[PET-OMat-S (machine-learned potential)] CsLuTe2 (P63/mmc), (11-20) surface, 11.0 Å film: surface energy = 0.31 J/m2
[PET-MAD-S 1.6 (machine-learned potential)] Ti2Si (I4/mcm), (100) surface, 9.1 Å film: surface energy = 2.88 J/m2
[HSE] ordered CoGe₀.₂Si₀.₈(110) (P4/m), 18.1 Å thick (remark: doubtful: it includes the strain energy of another functional's geometry): surface energy = 0.57 J/m2
[PET-MAD-S 1.6 (machine-learned potential)] Ca3Pd2Au7 (C2/m), (100) surface, 13.5 Å film: surface energy = 0.97 J/m2
[GGA-PBEsol] In₂GaP₂As(112̄0) (P3̄m1), 9.5 Å thick: surface energy = 0.56 J/m2
[optB88-vdW] TaSn₂(101) (I4/mcm), 6.5 Å thick (remark: doubtful: it includes the strain energy of another functional's geometry): surface energy = 1.04 J/m2
[r2SCAN+SOC] YTlGeBr₆(112̄0) (P312), 14.4 Å thick (remark: doubtful: it includes the strain energy of another functional's geometry): surface energy = 0.17 J/m2
[rev-vdW-DF2] Ti₂MoCu(110) (Fm3̄m), 4.3 Å thick (remark: doubtful: it includes the strain energy of another functional's geometry): surface energy = 2.23 J/m2
[GGA-PBEsol] Fe₇Co(100) (I4/mmm), 9.9 Å thick: surface energy = 2.86 J/m2
[SOGGA] RbKN4 (C2/m), (010) surface, 4.4 Å film (remark: doubtful: it includes the strain energy of another functional's geometry): surface energy = 0.27 J/m2
[HISS] barytocalcite Ba₀.₅Ca₀.₅CO₃(010), 10.4 Å thick (remark: doubtful: it includes the strain energy of another functional's geometry): surface energy = 0.81 J/m2
[PET-OMAD-S+D3(BJ) (machine-learned potential)] HgAs₂(112̄0) (P3̄m1), 5.5 Å thick: surface energy = 0.78 J/m2
[MEAM (force field)] CrNi₄(110) (I4/m), 11.7 Å thick: surface energy = 2.10 J/m2
[WC] Pd₂NiF₈(100) (C2/m), 13.4 Å thick (remark: not the ground state; doubtful: it includes the strain energy of another functional's geometry): surface energy = 0.83 J/m2
[rigid-ion Morse (force field)] Ca₂ZrO₄(010) (Pbam), 19.6 Å thick: surface energy = 1.44 J/m2
[mBEEF] RbPbTlBr6 (P312), (11-20) surface, 7.5 Å film (remark: doubtful: it includes the strain energy of another functional's geometry): surface energy = 0.06 J/m2
[HSE] TaO₂(010) (P2₁/c), 9.6 Å thick: surface energy = 1.19 J/m2
[r²SCAN] Rb₂AgAuH₆(100) (I4/mmm), 11.7 Å thick: surface energy = 0.19 J/m2
[HSE] NaFeP(101) (P4/nmm), 9.8 Å thick (remark: doubtful: it includes the strain energy of another functional's geometry): surface energy = -0.50 J/m2
[MACE-MPA-0 (machine-learned potential)] TiTaFeCo(110) (F4̄3m), 4.2 Å thick: surface energy = 2.07 J/m2
[LAK] Ba5SSe4 (Immm), (100) surface, 9.2 Å film (remark: doubtful: it includes the strain energy of another functional's geometry): surface energy = 0.70 J/m2
[GGA-PBEsol] In₈Al(100) (I4/mmm), 10.1 Å thick: surface energy = 0.49 J/m2
[HSE] Cs2PbCl2At2 (I4/mmm), (100) surface, 5.7 Å film: surface energy = 0.10 J/m2
[HSE] RbO4Br (Pnma), (100) surface, 9.4 Å film: surface energy = 0.15 J/m2
[HSE] Sc2NS (P63/mmc), (11-20) surface, 5.0 Å film (remark: doubtful: it includes the strain energy of another functional's geometry): surface energy = 1.72 J/m2
[GGA-PBEsol] YMn2Si (R3m), (11-20) surface, 11.5 Å film: surface energy = 2.14 J/m2
[r²SCAN] CuAuO2 (P63/mmc), (10-10) surface, 7.7 Å film: surface energy = 0.62 J/m2
[GGA-PBEsol] GaBP₂(112̄0) (P3m1), 7.0 Å thick: surface energy = 0.55 J/m2
[PET-OMAD-S (machine-learned potential)] IrRh₈(001) (I4/mmm), 3.8 Å thick: surface energy = 2.58 J/m2
[HISS] Hg₂SiTe₄(101) (I4̄2m), 16.7 Å thick (remark: doubtful: it includes the strain energy of another functional's geometry): surface energy = 0.14 J/m2
[GGA-PBEsol] RbCaCl₃(100) (P4/mbm), 3.7 Å thick: surface energy = 0.28 J/m2
[HSE] Y₅SiSe₅(100) (C2/m), 12.1 Å thick (remark: doubtful: it includes the strain energy of another functional's geometry): surface energy = 1.22 J/m2